crystal	space group	system	method	remark	net spin moment of the cell [μB]	largest spin moment on one atom [μB]
MgNiF5	C2/c	neutral O interstitial, 28-atom cell	r²SCAN+rVV10	not the ground state	4	0.929
calcium selenate	Cmce	fluorine-for-oxygen substitution (FO) (site 1 of 3), site fraction 1/16	GGA-PBEsol	-	1	0.184
barium nickelate	P6₃mc	vanadium-for-nickel substitution, site fraction 1/6	PBEsol+U	-	1.001	1.202
monoclinic fergusonite lutetium niobate	-	ruthenium-for-niobium substitution (RuNb), x_Ru = 12.5%	r²SCAN	-	1	0.542
orthorhombic germanium selenide	-	rhodium-for-germanium substitution (RhGe), site fraction 1/16	r²SCAN+rVV10	-	1	0.479
rock-salt tin monoselenide	-	niobium-for-tin substitution (NbSn), x_Nb = 25%	LDA	doubtful: the moment doesn't fit the electron count, so bands are partly filled on this k-mesh	2.789	2.410
IGZO	R3m	iron-for-indium substitution (FeIn), site fraction 1/4	r²SCAN	-	5	4.114
InGaAl₄P₆	P3m1	zinc-for-indium substitution (ZnIn), site fraction 1/4	LDA	doubtful	0.436	0.038
MgZn₂SeTe₂	P3m1	neutral hydrogen in an interstitial position (Hᵢ), 24-atom supercell	optPBE-vdW	doubtful	0.221	0.032
melilite-type Ba₂FeGe₂O₇	-	neutral barium vacancy (VBa), 48-atom supercell	r²SCAN	-	18	3.726
BaCrS₂	P4/nmm	iron-for-chromium substitution (FeCr), site fraction 1/8	vdW-DF-C09	-	0.000	3.571
In₇GaP₅As₃	P3m1	neutral phosphorus vacancy (VP) (site 3 of 5), 48-atom supercell	LDA	doubtful	0.000	0.000